{"compound": "gaseous Y(NMe2)3", "system": "name: tris(dimethylamido)yttrium", "method": "ωB97X-D3(BJ)", "distance from the yttrium centre to a ligand nitrogen atom [Å]": 2.155, "N–Y–N interatomic angle [deg]": 120}